{"formula": "Si44N62H26 model of a-SiN:H with 20% hydrogen content", "case": "one NH3 molecule, bottleneck of one cell, ring = 6 Si + 6 N, d(bottleneck center–nearest atom) = 0.63 Å in the unperturbed host, guest–host d_min = 1.76 Å for H···N", "xc": "PBE0-D3(BJ) on r2SCAN+rVV10 geometries", "remark": "not checked against measurements; the glass is a bond-switching model; for the intact gas, which may also react with the glass", "activation energy of permeability (peak of the lowest-barrier path across the glass, gas-phase reference) [eV]": 1.38, "bottleneck energy of the easiest diffusion path through the glass, relative to the most stable site [eV]": 2.21}
{"formula": "oxygen interstitial defect in amorphous In-Ga-Zn oxide of metal composition In:Ga:Zn = 2:1:3", "case": "at a site where it rests at charge 0 as a peroxide ion, with O bonded to Zn at 1.90 Å, Zn at 2.05 Å, and O bonded to Zn at 2.08 Å, Zn at 2.12 Å, In at 2.14 Å", "xc": "HSE06 hybrid DFT", "remark": "a learned potential made the glass; not checked against measurements, and a related check on crystals missed; one site in one model", "(-2/0) charge transition level above the VBM [eV]": 1.29}
{"formula": "4H-SiC", "case": "defect pair of the C self-interstitial and an Al-for-Si substitution, 4H polytype, charge -1, Cs symmetry, local vibrational mode: the 2nd highest of 2, in a phonon gap", "xc": "r2SCAN meta-GGA", "fraction of the mode's kinetic energy localized on the defect's C atom": 0.19, "kinetic energy fraction of the mode localized on a Si neighbor at 1.87 Å from the defect C": 0.18, "E_kin(atom)/E_kin(mode) for one C at 1.35 Å from the defect C": 0.18, "kinetic energy fraction of the mode localized on a Si neighbor at 1.78 Å from the defect C": 0.10, "kinetic energy distribution (KED) fraction for one silicon atom in the vicinity of the defect": 0.10, "normalized kinetic energy distribution (KED) weight in the mode for a neighboring Al atom 2.11 Å away from the defect's C": 0.02}
{"formula": "Zn at the coincidence interface of Cu(111) with Ti-terminated TiN(111)", "case": "one solute atom per 0.66 nm², matched at 4:3 surface cells, rotated by 30°, TiN strained by -2.4% and -2.4%", "xc": "DFT (PBEsol)", "remark": "the same calculation in r2SCAN missed its lab check; an idealized interface, with no sites tried inside the TiN; the conductor would break within itself first", "Rice-Wang change in work of separation per solute atom, solute on the Cu fracture surface (negative if embrittling) [eV]": -0.18}
{"formula": "the gas-phase ion-pair formation e⁻ + Si(vinyl)3 → Si(vinyl)2⁺ + C2H3⁻ + e⁻", "xc": "ωB97M-V//ωB97X-D3(BJ)", "remark": "not checked against measurements", "0 K thermochemical threshold energy [eV]": 9.86}
{"formula": "In-Ga-O in the amorphous phase (In:Ga at. ratio 1:1)", "case": "O atom (neighbours Ga at 1.86 Å (which has 4 O), In at 2.12 Å (5 O), In at 2.24 Å (6 O), In at 2.59 Å (6 O)), no defects, quench #2, broadening = 1 eV, energy calibrated to expt. ZnO peak", "xc": "r2SCAN with half a core hole", "remark": "not checked against measurements; a learned potential made the glass", "O K-edge σ_abs at peak 1 of 3 [Mb]": 1.01, "O K-edge XANES peak height (absolute cross section, 2nd of 3 peaks) [Mb]": 1.03, "absolute height of the 3rd of 3 oxygen K-edge absorption peaks [Mb]": 0.42}
{"formula": "Ru", "sg": "P63/mmc", "case": "(0001)[1-100] shear with a fixed superimposed hydrostatic pressure of 8 GPa, other stresses relaxed to their hydrostatic values, stress and strain in excess of the hydrostatic preload", "xc": "r2SCAN meta-GGA", "volumetric strain at a shear strain of 17.5% [%]": 1.4}
{"formula": "amorphous SiO2 with 4.1 OH per nm²", "case": "HfCl4 adsorbed on a full inhibitor layer of trimethoxy(phenyl)silane (bound by SiPh(OMe)3 + H* → SiC8H11O2* + CH4O; 2.1 per nm²), less one molecule per cell,, 1.45 nm² cell", "xc": "optB88-vdW//r2SCAN+rVV10", "remark": "not checked against measurements; one patch of a glass that a learned potential made; the reference layer relaxed to a lower form; the slab has a lower form", "molecular adsorption energy (negative if bound) [eV]": -1.46}